Computed values

Crystal	Space group	Theory	Remark	E_f [eV per atom]
Al1 Hf2 N3	Immm, No. 71	PET-OMat-S (machine-learned potential)	-	-1.46
Ag1 Al1 S2	P3m1, No. 156	r2SCAN	-	-0.86
Ag1 Cu4 Hf1	F-43m, No. 216	HSE06	-	-0.11
Pb3 Se4	C2/m, No. 12	AM05	doubtful: it includes the strain energy of another functional's geometry	-0.35
B1 Ca1 Ni3	P4mm, No. 99	r²SCAN+rVV10	doubtful: it includes the strain energy of another functional's geometry	-0.20
VTi3C2Si2	Pmm2	HSE06	-	-0.35
SrMn2C2	I4/mmm	SCAN	doubtful: it includes the strain energy of another functional's geometry	-0.09
Al1 B1 Se4 Zn1	I-4, No. 82	r2SCAN	-	-0.65
La1 Li1 S1 Se2 Sr1	Cmcm, No. 63	vdW-DF-C09	doubtful: it includes the strain energy of another functional's geometry	-2.02
Mg2 Nb1 Pd3	P4/mmm, No. 123	PBEsol	-	-0.56
Ca1 In1 Zn1	I4/mmm, No. 139	LDA	-	-0.34
P2 Ru2 Sc1	I4/mmm, No. 139	r2SCAN	-	-1.05